Calculated properties

BLYP gives the (100) ordered PbSe0.5Te0.5 surface (I41/amd, no. 141) (12.6 Å thick) (remark: doubtful: it includes the strain energy of another functional's geometry) a surface energy of 0.01 J/m2.
DFT (LDA) predicts that Te-site I in Zr3Te2 (zirconium telluride) (I4/mmm, no. 139) (1 out of 10) has a density of states within about 0.4 eV of the Fermi level of 0.734 states/eV per atom.
DFT-r2SCAN predicts that the (001) facet of Au3Cu2 intermetallic (C2/m, no. 12) (8.9 Å thick) (remark: doubtful: the k-mesh, or the interpolation on it, may be too coarse) has a density of states within about 0.2 eV of the Fermi level of 0.254 states/eV per atom.
DFT-PBEsol predicts that Se substituting for P in Ti4P3 (I-43d) (1 in 12) has a density of states within about 0.4 eV of the Fermi level of 0.719 states/eV per atom.
HISS predicts that the (10-10) facet of YPt2Sn intermetallic (P63/mmc, no. 194) (11.7 Å thick) has a work function of 3.79 eV.
DFT (LDA) gives the (010) Mg2Zn2Se3Te surface (Cm, no. 8) (6.3 Å thick) an ionization energy of 5.94 eV.
DFT-HSE06 predicts that the (100) facet of Ba2CdSb2 (barium cadmium antimonide) (Cmc21, no. 36) (4.9 Å thick) has a surface energy of 0.51 J/m2.
DFT-PBEsol predicts that a thin film exposing the (101) face of NbIr intermetallic (film thickness ~9 Å) has a work function of 4.70 eV.
MS-PBEl predicts that a two-dimensional structure of Sn3CuO4 (tin copper oxide) (Amm2, no. 38) (1L) has a density of states within about 0.2 eV of the Fermi level of 0.092 states/eV per atom.
DFT-r2SCAN predicts that the (110) facet of Co4Pt intermetallic (I4/m, no. 87) (8.0 Å thick) has a net moment of 1.65 μB/atom.
EV93 gives the (001) facet of TaRh2 intermetallic (I41/amd, no. 141) (12.0 Å thick) a work function of 4.16 eV.
DFT (LDA) gives S substituting for N in Mo3Ni2N (P4132) (1 in 4) a density of states within about 0.4 eV of the Fermi level of 0.695 states/eV per atom.
HSE12s predicts that the (100) Sc5SiTe4 surface (I4/m, no. 87) (13.6 Å thick) has a density of states within about 0.2 eV of the Fermi level of 0.530 states/eV per atom.
r2SCAN+D3(BJ)-ATM predicts that the (101) facet of Ba4Sr4Ca5 intermetallic (I4/m, no. 87) (16.5 Å thick) (remark: doubtful: it includes the strain energy of another functional's geometry) has a surface energy of 0.49 J/m2.
PET-OMat-S (machine-learned potential) gives the (001) facet of CrIrCo2 intermetallic (Cmcm, no. 63) (8.0 Å thick) a surface energy of 2.45 J/m2.
r2SCAN+D3(BJ) gives a neutral Te vacancy (site 1 of 2) in Hf3SSe3Te2 (P3m1) (36-atom cell) a density of states within about 0.4 eV of the Fermi level of 0.257 states/eV per atom.